First-principles data

Task: estimate the r2SCAN+rVV10 result for Ba2NdInS5 (Cmc2_1).
Answer: In–S nearest-neighbor distance 2.41 angstrom, Nd–S nearest-neighbor distance 2.72 angstrom and Ba–S nearest-neighbor distance 3.15 angstrom

Task: estimate the DFT-r2SCAN result for Mg3RuRh2Sn3 (P-62m).
Answer: Ru–Sn nearest-neighbor distance 2.70 angstrom, Rh–Sn nearest-neighbor distance 2.71 angstrom and Mg–Rh nearest-neighbor distance 2.86 angstrom